Calculations on orthorhombic Ge1 Ni2 Si1 [Pmc21] ((001) in-plane biaxial strain of +1.5%) with SevenNet-l3i5 (machine-learned potential) yield a strain energy of 2.349 meV/atom and a mean biaxial stress (tension positive) of 1.968 GPa. With PET-OMat-S (machine-learned potential), we obtain for CrSb2 [Fdd2] (+1.5% biaxial strain in the (010) plane) a strain energy of 3.191 meV/atom and a mean biaxial stress (tension positive) of 1.455 GPa. With DFT-PBE, we obtain for Ge3Si3N8 [C2] (-1.2% biaxial strain in the (010) plane) a strain energy of 2.974 meV/atom and a mean biaxial stress (tension positive) of -3.652 GPa. With DFT-PBE, we obtain for orthorhombic Mg4 O7 Zn3 [Imm2] (biaxially strained by +3% in the (010) plane, cell otherwise fixed) a strain energy of 17.10 meV/atom and a mean biaxial stress (tension positive) of 8.820 GPa. Calculations on tetragonal Ce1 La1 Sb2 Te2 [P4mm] (uniaxial [100] strain of -1.5%) with PET-OMat-S (machine-learned potential) yield a strain energy of 1.476 meV/atom and a longitudinal stress in uniaxial tension (+) or compression (−) of -1.055 GPa. With Stillinger-Weber (force field), we obtain for orthorhombic Cd3 Se2 Te2 Zn1 [Cmm2] ((010) in-plane biaxial strain of +1%) a strain energy of 1.707 meV/atom and a mean biaxial stress (tension positive) of 0.931 GPa. With MACE-MPA-0 (machine-learned potential), we obtain for tetragonal C5 Ta3 Ti1 V1 [I4mm] (uniaxial [001] strain of +2.25%) a strain energy of 9.816 meV/atom and a longitudinal stress in uniaxial tension (+) or compression (−) of 12.70 GPa. With GFN1-xTB (tight binding), we obtain for 2H-SiC [P63mc] ((0001) in-plane biaxial strain of -0.5%) a strain energy of 0.875 meV/atom and a mean biaxial stress (tension positive) of -2.499 GPa. With PET-OMat-S+D3(BJ) (machine-learned potential), we obtain for GaAlO3 [Cm] (+0.8% uniaxial strain along [001]) a strain energy of 0.574 meV/atom and a longitudinal stress in uniaxial tension (+) or compression (−) of 2.144 GPa. With MACE-MPA-0 (machine-learned potential), we obtain for monoclinic H2 Na2 O1 Te1 [Pm] (uniaxial [010] strain of -1%) a strain energy of 0.212 meV/atom and a longitudinal stress in uniaxial tension (+) or compression (−) of -0.370 GPa. With SevenNet-0+D3(BJ) (machine-learned potential), we obtain for GaAl2PAs2 [Cm] (-2.25% biaxial strain in the (001) plane, other dimensions held) a strain energy of 12.70 meV/atom and a mean biaxial stress (tension positive) of -4.278 GPa. With MACE-MPA-0 (machine-learned potential), we obtain for NiAs-type MoN [P63/mmc] (+4.5% shear strain between [0001] and [11-20]) a strain energy of 12.26 meV/atom and a stress in shear of 8.735 GPa. With Stillinger-Weber (force field), we obtain for Hg4S2SeTe [P3m1] (-3% biaxial strain in the (11-20) plane) a strain energy of 12.35 meV/atom and a mean biaxial stress (tension positive) of -2.387 GPa. Calculations on trigonal Ca1 Mo1 O6 Ti1 [P312] (+2% strain along the [0001] axis, no transverse cell relaxation) with DFT-PBEsol yield a strain energy of 1.398 meV/atom and a longitudinal stress in uniaxial tension (+) or compression (−) of 2.182 GPa. Calculations on orthorhombic As1 Ga1 In1 Sb1 [Pmm2] (applied [100]–[010] shear of +4.5%) with DFT-PBE yield a strain energy of 3.322 meV/atom and a stress in shear of 0.801 GPa. With DFT-PBE, we obtain for tetragonal Ga1 N2 Sc1 [P4/mmm] ((001) in-plane biaxial strain of +1.5%) a strain energy of 4.898 meV/atom and a mean biaxial stress (tension positive) of 4.643 GPa. With DFT (LDA), we obtain for GeSi7 [Pm] (+3% shear strain between [010] and [100]) a strain energy of 2.677 meV/atom and a stress in shear of 1.418 GPa. With PET-MAD-S 1.6 (machine-learned potential), we obtain for WRuO4 [Cmmm] (-2% biaxial strain in the (010) plane) a strain energy of 16.68 meV/atom and a mean biaxial stress (tension positive) of -13.03 GPa. With MACE-MPA-0 (machine-learned potential), we obtain for HfZr5Au2Ag [Fmm2] (+4.5% biaxial strain in the (001) plane) a strain energy of 13.78 meV/atom and a mean biaxial stress (tension positive) of 2.090 GPa. With PET-MAD-S 1.6+D3(BJ) (machine-learned potential), we obtain for rhombohedral Ga1 O4 Tl1 Zn1 [R3m] ((10-10) in-plane biaxial strain of +0.75%) a strain energy of 0.903 meV/atom and a mean biaxial stress (tension positive) of 1.573 GPa. Calculations on rhombohedral S4 Se3 Zn7 [R3m] ((0001) in-plane biaxial strain of +1.2%) with optB88-vdW yield a strain energy of 2.713 meV/atom and a mean biaxial stress (tension positive) of 1.508 GPa. With PET-OMat-S (machine-learned potential), we obtain for orthorhombic O4 Si1 Zr1 [Imm2] (applied [100]–[001] shear of +2.4%) a strain energy of 0.694 meV/atom and a stress in shear of 0.399 GPa. Calculations on trigonal Al2 As3 In1 [P3m1] ((0001) in-plane biaxial strain of -3%) with DFT-PBEsol yield a strain energy of 20.91 meV/atom and a mean biaxial stress (tension positive) of -4.637 GPa. With PET-OMat-S (machine-learned potential), we obtain for trigonal Co1 Cu2 Ni1 [P3m1] ((0001) in-plane biaxial strain of -1.6%) a strain energy of 6.756 meV/atom and a mean biaxial stress (tension positive) of -6.266 GPa. Calculations on zinc-blende HgSe ((001) in-plane biaxial strain of +1.5%) with DFT-r2SCAN yield a strain energy of 1.309 meV/atom and a mean biaxial stress (tension positive) of 0.494 GPa. With PET-MAD-S 1.6 (machine-learned potential), we obtain for hexagonal Al1 C1 Nb1 Ti1 [P-6m2] (uniaxial [0001] strain of +2%) a strain energy of 3.571 meV/atom and a longitudinal stress in uniaxial tension (+) or compression (−) of 4.213 GPa. Calculations on GaBP2 [P3m1] (+1% biaxial strain in the (0001) plane, other dimensions held) with PET-OMat-S (machine-learned potential) yield a strain energy of 2.375 meV/atom and a mean biaxial stress (tension positive) of 2.283 GPa. With DFT-PBEsol, we obtain for tetragonal Ba1 O6 Pb1 Ti2 [I4mm] ((110) in-plane biaxial strain of +1%) (remark: doubtful: it relaxed to a cell whose proportions differ from the given one's by over 8%) a strain energy of 1.505 meV/atom and a mean biaxial stress (tension positive) of 1.824 GPa. With MACE-MPA-0 (machine-learned potential), we obtain for tetragonal Hf1 O6 Sr2 Ti1 [I4/m] ((110) in-plane biaxial strain of +3%) a strain energy of 23.58 meV/atom and a mean biaxial stress (tension positive) of 9.126 GPa. Calculations on RhCo3Pt [R3m] (+0.8% biaxial strain in the (0001) plane) with MACE-MPA-0 (machine-learned potential) yield a strain energy of 2.330 meV/atom and a mean biaxial stress (tension positive) of 3.534 GPa. With DFT-PBEsol, we obtain for monoclinic In2 N4 Sc1 Y1 [Cm] (applied [001]–[010] shear of +4.5%) a strain energy of 8.463 meV/atom and a stress in shear of 4.766 GPa. Calculations on rhombohedral Cl2 Cs1 Na1 [R-3m] ((0001) in-plane biaxial strain of +3%) with DFT (LDA) yield a strain energy of 4.168 meV/atom and a mean biaxial stress (tension positive) of 0.745 GPa.